First-principles data

Within r2SCAN, orthorhombic Al4CuNi [Cmmm] (cell parameters taken from PtCuAl4) is found to have a DOS near EF (about ±0.2 eV) of 0.339 states/eV per atom.